DFT results

PBEsol run on NiAl (nickel monoaluminide) (space group #221), randomly placed V atoms on Al sites, defect site fraction 2.8/100 overall, 6% on Al sites, spin-polarized with FM initial guess finished: average magnitude of the atomic magnetic moments = 0.01 μ_B, highest absolute value of the atom-resolved magnetic moments m_i = 0.70 μ_B
LDA on PBEsol geometries run on Mo (space group Im-3m), randomly placed Mn atoms on Mo sites, 12.0 per 100 lattice sites, begun with parallel moments (remark: from only two cells) finished: average magnitude of the atomic magnetic moments = 0.18 μ_B, highest absolute value of the atom-resolved magnetic moments m_i = 1.88 μ_B
LDA on PBEsol geometries run on CoSi (cobalt monosilicide) (space group #198), randomly placed Co atoms on Si sites, defect site fraction 3.1/100 overall, 6% on Si sites, spin-polarized with FM initial guess finished: average magnitude of the atomic magnetic moments = 0.08 μ_B, highest absolute value of the atom-resolved magnetic moments m_i = 1.54 μ_B
LDA on PBEsol geometries run on Co₃₅Mo₆₅ in amorphous form, melt-and-quench model, FM starting guess for the moments (remark: a learned potential made the glass) finished: average size of the atomic magnetic moments = 0.00 μ_B, maximum on-site moment magnitude = 0.06 μ_B
r2SCAN on PBEsol geometries run on Co₅₀W₅₀ in amorphous form, melt-and-quench model, FM starting guess for the moments (remark: this functional tends to overestimate metals' moments; a learned potential made the glass) finished: average size of the atomic magnetic moments = 0.45 μ_B, maximum on-site moment magnitude = 1.60 μ_B